Computed values

Formula & Space group & Case & Theory & Remark & Result \\
\hline
copper & Fm-3m & cleavage along a (111) plane doped with Mn at Cu sites, Mn coverage of the plane 18.09 atoms nm⁻² or 1 per primitive 1×1 cell, no net cell charge, cleavage through a 2.06 Å interlayer gap & r2SCAN & - & tensile stress across the cleavage plane when rigidly opened by 0.25 Å 19.4 GPa; tensile stress across the cleavage plane when rigidly opened by 0.45 Å 23.7 GPa; tensile stress across the cleavage plane when rigidly opened by 0.5 Å 23.8 GPa; tensile stress across the cleavage plane when rigidly opened by 0.65 Å 23.0 GPa; tensile stress across the cleavage plane when rigidly opened by 0.9 Å 19.5 GPa; tensile stress across the cleavage plane when rigidly opened by 1.4 Å 11.7 GPa \\
SiH$_3$Cl* → SiH$_3$* + Cl* on Ni/Si-terminated NiSi(111) with 1.9 Cp/nm² preadsorbed & - & slab cell with a surface area of 1.54 nm² & r²SCAN+rVV10//rev-vdW-DF2 & not checked against measurements; an adsorbed state may be short-lived & ΔE$_{rxn}$ (species adsorbed separately) -1.40 eV \\
pentatitanium trisilicide & P6$_3$/mcm & Si lattice sites left vacant at random, defect site fraction 6.2/100 overall, 17% on Si sites, spin-polarized with FM initial guess & PBEsol & relaxed without spin & density of states at the Fermi level 0.86 states/(eV atom) \\
HZO & Pc & tungsten on the hafnium site adjacent to lanthanum on the zirconium site, polar orthorhombic phase, Hf and Zr in alternate (001) planes, charge +1, atom: O with 1 W at 1.84 Å, 1 Hf at 2.36 Å and 1 Zr at 2.39 Å, 1.8 Å from the defect & r²SCAN ΔSCF & such values missed their lab check & oxygen 1s core-electron binding energy minus its value at the same site in the defect-free lattice 1.11 eV; O 1s core-level shift with respect to the site-averaged pristine bulk value 0.89 eV; O 1s BE shift due to initial-state effects, relative to the same lattice site in the pristine bulk 1.53 eV; final-state contribution to the O 1s core-level shift relative to the same site in the perfect crystal -0.42 eV \\
atomic Co adsorbed on Co/Si-terminated CoSi(100) precovered with 15.4 Si per nm² & - & slab cell with a surface area of 1.56 nm² & r²SCAN+rVV10//rev-vdW-DF2 & the same calculation in rev-vdW-DF2 missed its lab check on clean surfaces; the surface itself rearranges; the energy of spin polarization is rev-vdW-DF2's; the layer is metastable; the slab's lower magnetic state isn't used; the clean surface's cell may differ in width & E$_{ads}$ − E$_{ads}$(clean surface), positive if weaker -2.30 eV \\
titanium disilicide & Cmcm & vacancy-mediated zinc diffusion, substituting for Si, with an Si vacancy partner, cell setting a < c < b, rich conditions bounded by the elemental phases or by spontaneous vacancy formation, other compounds neglected & optB86b-vdW on r²SCAN geometries & the same calculation in r2SCAN missed its lab check; diffusion in real samples may be far faster & activation energy of diffusion with equilibrium vacancies, Ti-rich 0.82 eV; activation energy of diffusion with equilibrium vacancies, Si-rich 1.67 eV \\
amorphous Ga2O3 & - & Ga atom (bonded to 5 O; 3.37 Å from the defect) at interstitial H (charge -1; as a hydroxyl; nearest metals Ga at 2.5 Å, Ga at 2.6 Å, Ga at 3.1 Å, Ga at 3.1 Å and Ga at 3.2 Å) & LAK on r²SCAN geometries & such values missed their lab check; a learned potential made the glass; metals trap two of the electrons; includes a lasting rearrangement of the glass & ⁷¹Ga quadrupolar coupling constant C_Q -9.2 MHz \\
amorphous Al$_2$O$_3$ sandwiched between two Pt(111) electrodes & - & O atom (bonded to 2 Al at 1.66 to 1.70 Å with an angle of 145°; 4.0 Å into the amorphous Al2O3 from the electrode's outer plane) in a stack & r2SCAN & one small model of the interface & ground-state QTAIM charge of O -1.70 e; number of electrons gained by the core-ionized atom in bands within ~1 eV of E$_F$ 0.00 \\
cyclo[CH$_2$CH$_2$CH$_2$CH$_2$CH$_2$]/HfSi(210) (Si termination, b < c < a) & - & - & optB88-vdW//rev-vdW-DF2 & the same calculation in rev-vdW-DF2 missed its lab check & energy of adsorption (negative = exothermic) -0.64 eV; E$_{form}$ using CH$_4$ gas and H$_2$ gas as references 2.83 eV \\
quartz (silica) & P3$_2$21 & copper interstitial adjacent to boron on the silicon site, charge 0, atom: O with 1 B at 1.52 Å, 1 Si at 1.62 Å and 1 Cu at 2.04 Å, 1.5 Å from the defect & PBEsol ΔSCF on r²SCAN geometries & such values missed their lab check & ΔE$_B$(O 1s) relative to the perfect crystal -0.50 eV \\
reactant complex of the gas-phase addition Mo((CH3)3CN)2(N(CH3)2)2 + N2H4 → Mo((CH3)3CNH)((CH3)3CN)(N(CH3)2)2(NH2NH) & - & multiplicity = 1 & r²SCAN-D4//ωB97X-D3(BJ) & not checked against measurements & H(298 K) − ΣH(free reactants, 298 K) -24.3 kJ/mol \\
cubic scandia & - & cobalt on the scandium site, Wyckoff 8a site, 6-fold coordinated by O, mean neighbour distance 2.12 Å & r²SCAN with HSE06 band edges & this method missed its lab check on levels & zero-phonon line for electron capture in charge state +1 4.13 eV; structural relaxation energy after a defect of charge +1 captures an electron 0.66 eV; average phonon energy ⟨ħω⟩ for electron trapping at a defect of charge +1 73 meV; lower-bound Huang-Rhys factor for capture of an electron by the defect with charge +1 9.1; classical barrier for nonradiative electron capture in the +1 charge state 4.52 eV; emission linewidth at room temperature for electron capture by the +1 charge state 0.55 eV \\
substitutionally Ce-doped MgZnO$_2$ (Pmc21, 12.5% of Zn sites, 2.6×10²¹ cm⁻³) & - & ordered alloy, neutral dopants in a periodic supercell, undoped r2SCAN lattice parameters, without SOC & HSE06 on r²SCAN geometries & not checked against measurements & shift of the valence band maximum on doping, referenced to the host atomic cores -0.144 eV; band-unfolding weight of the VBM state 85 %; cerium character of the valence band edge 0.3 %; ΔE$_C$ on doping (host-core aligned) -0.178 eV; unfolded spectral weight of the conduction band minimum 86 %; fraction of the conduction band edge state on cerium 4.6 % \\
cubic boron arsenide & - & platinum on the boron site & G0W0@r²SCAN + r²SCAN relaxation energies & spin-orbit coupling matters here, and is left out; less sure for a partly filled d or f shell; not converged with the cell's size; not checked against measurements & (+1/0) CTL above the VBM 0.59 eV; (0/-1) CTL above the VBM 1.37 eV \\
rutile (titanium dioxide) & - & iron on the titanium site, net spin moment: 3 μB for charge +1, 4 μB for charge 0 & HSE06 & one charge is never the lowest (negative U); the spin is unsure; a lower electronic state was found; depends on the cell's size; the host also self-traps holes; from an extrapolated curve; such barriers missed their lab check, and real ones can be far lower & activation barrier for capture of a hole at charge 0, Marcus model 0.13 eV \\
H-free amorphous silicon oxycarbide with 9 at.% C (Si$_{42}$C$_{10}$O$_{64}$ model) & - & reaction Si-C + HCl → Si-Cl + H-C of one molecule with one Si-C bond, one representative site: d(Si–C) = 1.89 Å, attacked Si neighbors 3 O + 1 C, leaving C neighbors 4 Si, ∠Si–C–Si = 107°, 114°, 117° from this bond & rev-vdW-DF2 on r²SCAN+rVV10 geometries & not checked against measurements; the glass is a bond-switching model & energy of the unreacted molecule adjacent to the bond vs. the isolated molecule and guest-free glass 1.02 eV \\
InAl3As4 & P-43m & Rh on In's site, an ordered alloy & HSE06 & less sure for a partly filled d or f shell & (+1/0) CTL above the VBM 0.61 eV; (+1/0) CTL below the CBM 1.55 eV; (0/-1) CTL above the VBM 0.90 eV; (0/-1) CTL below the CBM 1.25 eV \\
amorphous ternary oxide containing gallium and zinc in a mole ratio of 1 to 1 & - & Ga atom (bonded to 4 O; 3.55 Å from the defect) at an O vacancy with one H 3.9 Å away (charge -1; as H on metal; the missing O was bonded to 3 Ga; the metals nearest to the vacant site are Ga at 1.3 Å, Ga at 1.5 Å, Zn at 1.8 Å, Zn at 3.2 Å and Zn at 3.3 Å) & r2SCAN & such values missed their lab check; a learned potential made the glass; metals trap two of the electrons & ⁷¹Ga quadrupolar coupling constant C_Q 16.3 MHz; electric field gradient asymmetry parameter 0.22 \\
a-InGaZnO (In:Ga:Zn = 2:1:1) & - & O atom (neighbours Zn at 1.98 Å (which has 4 O), In at 2.11 Å (6 O), In at 2.18 Å (6 O), In at 2.19 Å (5 O); 2.28 Å from the defect) at an O vacancy (charge +2; the missing O was bonded to 3 In and 1 Zn; nearest metals In at 2.2 Å, In at 2.4 Å, In at 2.4 Å, Zn at 2.9 Å and Ga at 3.5 Å), smeared by 1 eV, energy axis anchored to the peak position measured for ZnO & LAK with a full core hole on r²SCAN geometries & such values missed their lab check; a learned potential made the glass; includes a lasting rearrangement of the glass & E$_{onset}$ (O K-edge, σ = 0.25 Mb) 531.97 eV; center of mass of the O K-edge XAS spectrum between 528 and 548 eV 538.30 eV; 1st peak energy in O K-XANES (of 2 peaks) 533.8 eV; hν at the 2nd of 2 O K-edge absorption maxima 539.0 eV \\
amorphous In-Zn oxide (In:Zn = 1:3) & - & O atom (bonded to 2 In and 1 Zn; 3.71 Å from the defect) at an O vacancy with one H 3.4 Å away (charge -1; as H on metal; the missing O was bonded to 4 Zn; the metals nearest to the vacant site are In at 1.8 Å, Zn at 1.9 Å, Zn at 1.9 Å, Zn at 2.7 Å and Zn at 3.1 Å) & LAK on r²SCAN geometries & such values missed their lab check; a learned potential made the glass; it may ionize in a larger cell; metals trap two of the electrons, and in HSE06 such forms are almost never as stable as charge +1; the sign means little, as η is near 1 & oxygen-17 quadrupolar coupling C_Q -2.99 MHz \\
Si dangling bond back-bonded to two Si and one O near the HfO$_2$/Si(001) interface & - & 0.6 Å into the Si from interface 2, the lower (001) face of Si against HfO2, total charge 0, reaction: Si• + H2O → Si-OH + H & r²SCAN+rVV10 & one path at one site in one model; the released atom ends up bonded, not free; the start was held apart, and is no minimum; the path dips below its start; not checked against measurements & energy of the initial state with respect to the neutral dangling bond plus free H$_2$O -0.54 eV \\
a-InGaZnO (In:Ga:Zn = 2:3:1) & - & O atom (neighbours Ga at 1.80 Å (which has 4 O), In at 2.09 Å (5 O), In at 2.15 Å (5 O); 3.24 Å from the defect) at an O vacancy (charge +2; the missing O was bonded to 2 Ga and 1 Zn; nearest metals Ga at 1.7 Å, Ga at 2.3 Å, Zn at 2.5 Å, Ga at 3.4 Å and Zn at 3.7 Å) & LAK ΔSCF on r²SCAN geometries & not checked against measurements; a learned potential made the glass; includes a lasting rearrangement of the glass; without the cell's charged background, about 0.2 eV higher per unit of positive charge & O 1s XPS binding energy shift vs. the mean over O atoms in the defect-free film 0.11 eV \\
heavily doped AlSb (F-43m) with 3.12% substitution of Sb by Ge ([Ge] = 5.4×10²⁰ cm⁻³) & - & neutral dopant repeated periodically, cell clamped at the dopant-free r2SCAN+rVV10 lattice, SO coupling ignored & LAK on r²SCAN geometries & not checked against measurements & undoped-host L-valley offset E$_L$ − E$_c$ 0.216 eV; Δ(E$_L$ − E$_c$) of the L conduction valley on doping -0.009 eV; conduction band energy at the Γ point with respect to the CBM in the pristine host 0.705 eV; conduction valley shift (E$_Γ$ − E$_c$)_doped − (E$_Γ$ − E$_c$)_undoped -0.028 eV \\
baddeleyite (zirconium dioxide) & - & tantalum on the zirconium site adjacent to aluminum on the zirconium site, charge -1, spin 1/2, about C1 symmetry, nucleus: Ta with 7 O at 2.02 to 2.23 Å, part of the defect and with the most spin & DD-PBE0 on HSE06 geometries & transition-metal guests' couplings missed their lab check; much of the isotropic part may be the PAW potential's error; the PAW potential made test molecules' isotropic parts too large; the orbital term is left out, and may be large; the isotropic part lacks core polarization & A$_{iso}$(¹⁸¹Ta) -454 MHz \\
MgO$_2$Zn & Pmc2$_1$ & gadolinium on the zinc site, ordered phase of the alloy & HSE06 + a hydrogenic model with r²SCAN's band mass & the host's gap may be too narrow; this method missed its lab check; 4f levels left out & (+1/0) CTL above the VBM 3.78 eV; (+1/0) CTL below the CBM 0.08 eV \\
gallium nitride & P6$_3$mc & substitutional Zn on the Ga site at a pure-screw threading dislocation (b = c), b = [0001], u = [0001], lowest-energy core of those found, linear defect density 1/(10.4 Å) & HSE06 on r²SCAN geometries & the same calculation in r2SCAN missed its lab check in Si & defect–dislocation binding energy at midgap E$_F$, q = +1 at the core and q = -1 in the bulk, positive for attraction 1.17 eV; E$_b$ to the dislocation (q = +1, E$_b$ > 0 attractive) 4.14 eV; E$_b$ to the dislocation (q = -1, E$_b$ > 0 attractive) 0.71 eV \\
wurtzite aluminum nitride & P6$_3$mc & tungsten on the aluminum site, net spin moment: 3 μB for charge 0, 4 μB for charge -1 & HSE06 & the spin is unsure; such energies were too low in their lab check & vertical photoluminescence energy for electron capture at charge 0 0.36 eV; vertical optical ionization energy, electron to the conduction band, initial charge state -1 1.92 eV; vertical emission energy for recombination of a valence band hole with the defect in charge state -1 3.68 eV; vertical photoionization energy for hole emission from charge state 0 5.23 eV \\
β-Si$_3$N$_4$ (10-10) with surface densities of 4.5 nm⁻² for NH$_2$ and 4.5 nm⁻² for NH & - & surface N atom (bonded to 2 H and Si, and to Si of the adsorbate; donating an H bond to N; level with the adsorbate-free surface's top heavy atom; one of 2 alike) beside intact adsorbed SiCl4, adsorbate coverage of 0.76 per nm² & r²SCAN on r²SCAN+rVV10 geometries & - & ground-state QTAIM charge of N -1.76 e; net Bader charge of the core-ionized nitrogen atom, core-hole charge included -1.58 e; max–min spread in initial-state N 1s chemical shifts among like atoms 0.18 eV \\
diffusion of B along the (11-21)[1-100] symmetric tilt GB in hcp Ru & - & - & r2SCAN & this method missed its lab check & energy of B in the substitutional position above its ground-state configuration there 0.29 eV; ΔE(B_i) relative to the most stable B state there 0.00 eV \\
Si at the Σ19 (331)[1-10] symmetric tilt grain boundary in fcc Al & - & substituting for Al, 5.75 solute atoms per nm² & r²SCAN + Landauer transport & this method missed its lab check on pure metals' clean boundaries; may not be converged & impurity-induced excess boundary resistance (resistance × area) 0.011 fΩ m²; AR 0.384 fΩ m²; mean electron reflection probability 34.5 %; G/A (Landauer) 0.8985 ×10¹⁵ S/m² \\
reaction Ni(CH2CHCH2)(Cp)* → Ni(CH2CCH2)(Cp)* + H* on Ni-terminated δ-Ni2Si(100) (axes b < a < c) precovered with 2.9 N(CH3)2 per nm² & - & slab cell with a surface area of 1.05 nm² & harmonic transition-state theory on r²SCAN+rVV10//rev-vdW-DF2 & the same calculation in rev-vdW-DF2 missed its lab check on clean surfaces' barriers; the layer rearranges into a higher form than its reference, and a lower one may exist; may be too fast, as any rise to the separated fragments isn't counted & base-10 logarithm of the reaction probability per incident gas molecule at 300 °C, if not blocked by the layer -0.4 \\
amorphous InGaZnO$_4$ & - & O atom (neighbours Zn at 2.03 Å (which has 4 O), Zn at 2.14 Å (4 O), In at 2.16 Å (5 O), In at 2.18 Å (6 O); 2.6 Å from the defect) at an O vacancy holding one H (charge -1; as H on metal; the missing O was bonded to 3 In and 1 Zn; nearest metals In at 2.1 Å, In at 2.1 Å, In at 2.4 Å, Zn at 2.4 Å and Zn at 3.0 Å) & r²SCAN ΔSCF & not checked against measurements; a learned potential made the glass; it may ionize in a larger cell; metals trap two of the electrons, and in HSE06 such forms are almost never as stable as charge +1; without the cell's charged background, about 0.2 eV higher per unit of positive charge & O 1s XPS binding energy shift vs. the mean over O atoms in the defect-free film -0.86 eV \\